When a neutral nickel-on-platinum antisite (next to 7 Al and 1 Ni) in orthorhombic Al7CuNiPt3 (space group No. 38) (24-site supercell) is calculated with mBEEF, the density of states N(E) averaged over approximately EF ± 0.4 eV is 0.375 states/eV per atom.
We ran DFT-r2SCAN on the neutral magnesium vacancy (site 6 of 7) in orthorhombic GaMg14Sn (space group No. 38) (32-site supercell) and found that its density of states N(E) averaged over approximately EF ± 0.4 eV is 0.360 states/eV per atom.
When gold-site indium in tetragonal Au2SbY5 (space group No. 140) (1 of 8 replaced) is calculated with DFT-HSE06, the density of states N(E) averaged over approximately EF ± 0.4 eV is 0.570 states/eV per atom.
When NbPt5Pd2 (space group I4/mmm) is calculated with DFT-PBEsol, the density of states N(E) averaged over approximately EF ± 0.4 eV is 0.861 states/eV per atom.
We ran DFT (LDA) on a neutral Ca vacancy in CaAu (space group Cmcm) (24-atom cell) and found that its density of states N(E) averaged over approximately EF ± 0.4 eV is 0.476 states/eV per atom.
We ran vdW-DF-cx on Li substituting for Cu in SrNiCuGa (space group R3m) (1 in 8) and found that its density of states N(E) averaged over approximately EF ± 0.4 eV is 0.563 states/eV per atom.
When tin-site lead in tetragonal Ru2SnU2 (space group No. 127) (1 of 6 replaced) is calculated with LDA+SOC, the density of states N(E) averaged over approximately EF ± 0.4 eV is 1.844 states/eV per atom.
We ran DFT-HSE06 on CaNbIr2Al (space group F222) and found that its density of states N(E) averaged over approximately EF ± 0.4 eV is 0.568 states/eV per atom.
We ran mBEEF on a neutral C vacancy (site 3 of 4) in Hf2ZrC3 (space group P-3m1) (36-atom cell) and found that its density of states N(E) averaged over approximately EF ± 0.4 eV is 0.128 states/eV per atom.
We ran r²SCAN+SOC on Nb substituting for Ta in TaVW4Mo2 (space group P-4m2) (1 in 4) and found that its density of states N(E) averaged over approximately EF ± 0.4 eV is 0.431 states/eV per atom.
We ran DFT-PBEsol on a neutral Ir-on-La antisite in LaIrSbO (space group P4/nmm) (32-atom cell) and found that its density of states N(E) averaged over approximately EF ± 0.4 eV is 0.282 states/eV per atom.
When Zr2Cu2GeSiSb2 (space group P-4m2) is calculated with DFT-PBEsol, the density of states N(E) averaged over approximately EF ± 0.4 eV is 0.255 states/eV per atom.
When a neutral Ag-on-Y antisite (site 2 of 2) in Y3Pd12Ag (space group P4/mmm) (32-atom cell) is calculated with AM05, the density of states N(E) averaged over approximately EF ± 0.4 eV is 0.790 states/eV per atom.
When cobalt-site iridium (8-fold site) in tetragonal Co4Ga3Ge (space group No. 123) (1 of 16 replaced) is calculated with DFT-PBEsol, the density of states N(E) averaged over approximately EF ± 0.4 eV is 0.562 states/eV per atom, the net spin magnetic moment per cell is 5.948 μ_B and the highest spin magnetic moment among all atomic sites is 0.587 μ_B.
When aluminum-site silicon (10-fold site) in tetragonal Al2Ni (space group No. 139) (1 of 20 replaced) is calculated with BEEF-vdW, the density of states N(E) averaged over approximately EF ± 0.4 eV is 0.377 states/eV per atom.
We ran rVV10 on the neutral vanadium self-interstitial in orthorhombic Mo3Te8V (space group No. 25) (24-site supercell) and found that its density of states N(E) averaged over approximately EF ± 0.4 eV is 0.345 states/eV per atom, its spin polarization ratio near the Fermi energy is -13.66 %, its net spin magnetic moment per cell is 0.791 μ_B and its highest spin magnetic moment among all atomic sites is 0.508 μ_B.
When tetragonal As2Ge2HfZr (space group No. 99) is calculated with DFT-HSE06, the density of states N(E) averaged over approximately EF ± 0.4 eV is 0.257 states/eV per atom.
When neutral hydrogen in an interstitial position in trigonal AlAsIn2N2 (space group No. 156) (24-site supercell) is calculated with r²SCAN+SOC, the density of states N(E) averaged over approximately EF ± 0.4 eV is 0.085 states/eV per atom.
We ran DFT-r2SCAN on orthorhombic Mo8TaTi3 (space group No. 71) and found that its density of states N(E) averaged over approximately EF ± 0.4 eV is 0.737 states/eV per atom.
When rhombohedral GeIn4Se8Sn (space group No. 160) is calculated with DFT-HSE06, the density of states N(E) averaged over approximately EF ± 0.4 eV is 0.182 states/eV per atom.
We ran DFT (LDA) on antimony-site silicon (7-fold site) in monoclinic Ba2Sb4Sn2Sr (space group No. 12) (1 of 16 replaced) and found that its density of states N(E) averaged over approximately EF ± 0.4 eV is 0.272 states/eV per atom.
We ran DFT-HSE06 on monoclinic GaIn6Sn2 (space group No. 12) and found that its density of states N(E) averaged over approximately EF ± 0.4 eV is 0.405 states/eV per atom.
We ran DFT-r2SCAN on trigonal C8Hf5Zr3 (space group No. 156) and found that its density of states N(E) averaged over approximately EF ± 0.4 eV is 0.186 states/eV per atom.
We ran DFT-PBEsol on a neutral yttrium-on-manganese antisite in tetragonal B2Mn2Y (space group No. 139) (25-site supercell) and found that its density of states N(E) averaged over approximately EF ± 0.4 eV is 0.683 states/eV per atom, its spin polarization ratio near the Fermi energy is 10.82 %, its net spin magnetic moment per cell is 1.998 μ_B and its highest spin magnetic moment among all atomic sites is 1.220 μ_B.